Task: estimate the r2SCAN meta-GGA result for tetragonal SnP.
Answer: R(450 nm) 63 %, R(550 nm) 51 %, R(633 nm) 43 % and R(650 nm) 41 %

Q: What does r2SCAN meta-GGA give for LaCaSr2O4 (P2/m)?
A: The R(450 nm) is 4 %, the R(550 nm) is 2 %, the R(633 nm) is 14 % and the R(650 nm) is 24 %.

Q: What does r2SCAN meta-GGA give for Mo2VNb (Pmma)?
A: The R(450 nm) is 56 %, the R(550 nm) is 60 %, the R(633 nm) is 60 % and the R(650 nm) is 60 %.

Task: estimate the r2SCAN meta-GGA result for Ga4Pd3NiLa2 (P-4m2).
Answer: R(450 nm) 49 %, R(550 nm) 56 %, R(633 nm) 63 % and R(650 nm) 63 %